Computed values

Calculations on CrMo$_{3}$ (Immm) with r²SCAN yield a density of 9.626 g/cm^3, an average distance from each atom to its closest neighbor of 2.656 Å, an a of 3.086 Å, a b of 4.364 Å, a c-axis length of 8.704 Å and a ⟨d$_{NN}$⟩ (Mo site, 14-fold coordination) of 2.848 Å.